DFT results

Compound	Space group	Case	experiment	Method	Remark	Surface energy per unit area [J m⁻²]
(010)-oriented ordered Ga₀.₅Al₀.₅N surface	No. 26	10.9 Å film	-	PBE+D3(BJ)	doubtful: it includes the strain energy of another functional's geometry	2.08
(100)-oriented AsCsFe₂Si surface	No. 107	5.5 Å film	-	MACE-MPA-0 (machine-learned potential)	-	0.57
(111)-oriented Bi₃La surface	No. 221	11.6 Å film	-	PET-MAD-S 1.6 (machine-learned potential)	-	0.36
AlAs (aluminium arsenide)	-	(110) slab, 8.1 Å film	-	r2SCAN meta-GGA	-	0.85
(100)-oriented CrSi₂Ti surface	No. 44	8.9 Å film	-	DFT (PBEsol)	doubtful	2.21
Li4NH	I41/a	(001) surface, 9.8 Å film	-	LAK	doubtful: it includes the strain energy of another functional's geometry	0.83
(010)-oriented Ge₂Sb₂Se₅ surface	No. 8	8.4 Å film	-	DFT (PBE)	doubtful: it includes the strain energy of another functional's geometry	0.25
(110)-oriented Ag₂CoCu surface	No. 99	3.8 Å film	-	DFT (PBE)	doubtful: it includes the strain energy of another functional's geometry	1.23
(010)-oriented Hg₃Se₂Te surface	No. 44	13.6 Å film	-	DFT (PBE)	-	0.14
Zn2SSe	R3m	(11-20) surface, 3.9 Å film	-	DFT (PBE)	doubtful: it includes the strain energy of another functional's geometry	0.25
quartz (silicon(IV) oxide)	No. 154	(0001) slab, 7.3 Å film	SiO2 (quartz, P3121): mean surface energy = 0.78 J/m² (powder)	DFT-LDA	doubtful: it includes the strain energy of another functional's geometry	2.50
Ag (metallic silver)	-	(001) slab, 6.2 Å film	Ag (Fm-3m): mean surface energy = 1.14 J/m²	DFT (PBE)	-	0.85